Computed values

## bare wurtzite ZnO(10-10), surface Zn atom (bonded to 3 O, and to F of the adsorbate; level with the adsorbate-free surface's top heavy atom; Zn-O 1.89 to 2.02 Å, Zn-adsorbate F 2.07 Å) beside reacted HF (split into F (on Zn) and H (on O)), coverage 0.75 per nm²
r2SCAN ΔSCF on r2SCAN+rVV10 geometries results
remark: its lab check passed, but had no case like this; other products may be lower
Zn 2p3/2 binding energy shift relative to the substrate peak: 0.29 eV
ΔBE_initial(Zn 2p3/2) vs. substrate peak: -0.07 eV
final-state contribution to the Zn 2p3/2 core-level shift relative to the substrate peak: 0.36 eV